crystal & space group & case & lab value & method & result \\
\hline
ScBP2 & Amm2, No. 38 & - & - & SevenNet-0 (machine-learned potential) & lowest Γ-point phonon frequency excluding acoustic modes (imaginary reported as negative) -426.6 cm⁻¹ \\
BeZnSeTe & Pmm2, No. 25 & biaxial ε_∥ = +3.6%, (100) plane & - & PBE+D3(BJ) & lowest Γ-point phonon frequency excluding acoustic modes (imaginary reported as negative) 45.99 cm⁻¹ \\
NbW3 & P2/m, No. 10 & - & - & DFT-PBE & lowest Γ-point phonon frequency excluding acoustic modes (imaginary reported as negative) 144.5 cm⁻¹ \\
HfV2O6 & P-3m1, No. 164 & - & - & MACE-MPA-0 (machine-learned potential) & lowest Γ-point phonon frequency excluding acoustic modes (imaginary reported as negative) 91.03 cm⁻¹ \\
AlB4P5 & R3m & - & - & PET-MAD-S 1.6 (machine-learned potential) & lowest Γ-point phonon frequency excluding acoustic modes (imaginary reported as negative) 99.70 cm⁻¹ \\
Ga2AlAsSb2 & P3m1, No. 156 & biaxial ε_∥ = +1%, (0001) plane & - & SevenNet-l3i5 (machine-learned potential) & lowest Γ-point phonon frequency excluding acoustic modes (imaginary reported as negative) 42.68 cm⁻¹ \\
HfTi2SiO8 & Pmm2, No. 25 & - & - & MACE-MPA-0 (machine-learned potential) & lowest Γ-point phonon frequency excluding acoustic modes (imaginary reported as negative) -109.3 cm⁻¹ \\
TaMoN2 & Pmm2, No. 25 & - & - & PET-MAD-S 1.6 (machine-learned potential) & lowest Γ-point phonon frequency excluding acoustic modes (imaginary reported as negative) 134.3 cm⁻¹ \\
orthorhombic plumbous chloride & - & uniaxial strain ε = +1.6% along [100] & unstrained PbCl2 (Pnma): electronic permittivity = 4.5 (square of refractive index), refractive index = 2.217 (293 K) & DFT-PBEsol & lowest Γ-point phonon frequency excluding acoustic modes (imaginary reported as negative) 22.12 cm⁻¹; average electronic part of the relative permittivity 5.157; polarization-averaged long-wavelength refractive index 2.271 \\
hexagonal zinc monosulfide & - & - & - & CHGNet 0.3.0+D3(BJ) (machine-learned potential) & lowest Γ-point phonon frequency excluding acoustic modes (imaginary reported as negative) 85.35 cm⁻¹ \\
LiCdAuSn & F-43m, No. 216 & - & - & DFT-PBEsol & lowest Γ-point phonon frequency excluding acoustic modes (imaginary reported as negative) 89.36 cm⁻¹ \\
ordered W0.5Mo0.5S1.5Se0.5 & P3m1, No. 156 & biaxial ε_∥ = -1.5%, (0001) plane & - & PBE+D3(BJ) & lowest Γ-point phonon frequency excluding acoustic modes (imaginary reported as negative) 33.66 cm⁻¹; average electronic part of the relative permittivity 12.66; polarization-averaged long-wavelength refractive index 3.558 \\